Simulation summary

the gas-phase ion-pair formation e⁻ + Hf(NHMe)(OMe)3 → Hf(NHMe)(OMe)2⁺ + OCH3⁻ + e⁻
functional: PBE0-D3(BJ)//ωB97X-D3(BJ)
remark: not checked against measurements
thermochemical threshold energy at 0 K: 9.28 eV

gaseous WO2(OH)2⁺, doublet, cation of: dihydroxodioxotungsten
functional: ωB97X-D3(BJ)
Hirshfeld charge on the W atom: 1.13 e
least positive Hirshfeld charge on one lone O on the central W: -0.17 e
most positive Hirshfeld charge on one lone O on the central W: -0.05 e
Hirshfeld charge on each hydroxo ligand: 0.04 e
Hirshfeld spin population on the W atom: -0.06
lowest Hirshfeld spin population on one lone O on the central W: 0.19